Ba1 Mo1 O6 P1 (P312) by hybrid DFT (HSE06) => calculated electronic band gap 2.29 eV
Al6 Co1 Cu2 Ru1 (P3m1) by hybrid DFT (HSE06) => calculated electronic band gap 0.00 eV
PtAuPb2 (P-3m1) by hybrid DFT (HSE06) => calculated electronic band gap 0.00 eV
Au2 Co1 Sn1 (P4/mmm) by hybrid DFT (HSE06) => calculated electronic band gap 0.00 eV
Au7 Cu2 (C2/m) by hybrid DFT (HSE06) => calculated electronic band gap 0.00 eV
RbCaSbCl6 (P312) by PBEsol0 => calculated electronic band gap 5.14 eV
At1 Br3 Si1 (Pmn2_1) by HSE06+D3 => calculated electronic band gap 4.09 eV
Ga1 Hf6 In1 N1 (F-43m) by hybrid DFT (HSE06) => calculated electronic band gap 0.00 eV
Rb3CoH6 (Fm-3m), +2.4% biaxial strain in the (111) plane, other dimensions held by TASK => calculated electronic band gap 2.89 eV
ScSb2 (P4/nmm), on the lattice of USb2 by hybrid DFT (HSE06) => calculated electronic band gap 0.00 eV
A15 Nb3Pt, -3% biaxial (110) strain at constant perpendicular cell length by hybrid DFT (HSE06) => calculated electronic band gap 0.00 eV; vs observed: unstrained Nb3Pt (A15, Pm-3n): band gap = 0 eV (a metal, no gap)
InB7P6As2 (P3m1) by HSE06+D3(BJ) => calculated electronic band gap 0.00 eV
B1 F15 O3 Te3 (P6_3/m), +3% isotropic strain within the (0001) plane by evGW0@r2SCAN => calculated electronic band gap 9.74 eV
Ce1 Sn1 (P6_3/mmc) by hybrid DFT (HSE06) => calculated electronic band gap 0.00 eV
Ba1 Li2 Nb2 O7 (I4/mmm), using the Li2SrNb2O7 cell parameters by GW (G0W0 from r2SCAN) => calculated electronic band gap 3.01 eV
Ni9 Sc1 Y2 (R-3m) by DFT (r2SCAN) => calculated electronic band gap 0.00 eV
C2H8ZnN2O4Te2 (P2_1/c), at a pressure of 8 GPa by N12 => calculated electronic band gap 2.08 eV
Cl6 Ga1 Ru1 (R-3) by hybrid DFT (HSE06) => calculated electronic band gap 1.64 eV
As1 F5 Fr2 O1 (I4mm), -2.4% uniaxial deformation along [110] by hybrid DFT (HSE06) => calculated electronic band gap 5.19 eV
ordered Cd0.5Hg0.5Te0.75S0.25 (P1), -1% uniaxial deformation along [001] by DFT (r2SCAN) => calculated electronic band gap 0.28 eV
C2H6Cd (P2_1/c) by mTASK => calculated electronic band gap 6.10 eV
V8Zn (I4/mmm), +0.5% uniaxial strain along [100] by DFT (r2SCAN) => calculated electronic band gap 0.00 eV
delta-Sb2Te, sheared by +1.5% between the [11-20] and [1-100] axes by r2SCAN-L => calculated electronic band gap 0.00 eV
As2 Ga2 In5 Sb5 (R3m) by DFT (PBEsol) => calculated electronic band gap 0.00 eV
As1 Ba1 P2 (P-1) by B1WC => calculated electronic band gap 1.22 eV
Pb3 S4 Sn1 (Cmmm), at a pressure of 6 GPa by PBE0 (remark: doubtful: the run may have ended in a false, metastable or unconverged electronic or spin state) => calculated electronic band gap 0.79 eV
V2Sn3S2Se8 (P3m1) by r2SCAN+rVV10 => calculated electronic band gap 0.00 eV
S1 Se1 Sn1 Zn1 (P6_3mc), -1% isotropic strain within the (0001) plane by hybrid DFT (HSE06) => calculated electronic band gap 1.25 eV
Fe1 Ge1 Pr1 Si1 (Amm2), ε = -3% along [001], all other strain components zero by DFT (r2SCAN) (remark: doubtful) => calculated electronic band gap 0.00 eV
ordered SrTe0.25Se0.75 (P4/mmm) by DFT (PBEsol) => calculated electronic band gap 1.75 eV
ordered AlP0.5Sb0.5 (Pmc2_1) by hybrid DFT (HSE06) => calculated electronic band gap 1.45 eV
Au6 Ba2 In1 Tl5 (Pm) by hybrid DFT (HSE06) => calculated electronic band gap 0.00 eV